DFT results

CoSi in No. 198, manganese-on-cobalt substitution / DFT (r2SCAN) (remark: not checked against measurements; it's magnetic in only some functionals) / formation energy above that of the most favorable Mn site, at the Co-rich extreme where the formation energy of a native defect falls to zero: 1.35 eV / formation energy above that of the most favorable Mn site, at the Si-rich extreme where the formation energy of a native defect falls to zero: 0.00 eV / formation energy relative to the most stable Mn site, at the midpoint of the chemical potential range: 0.00 eV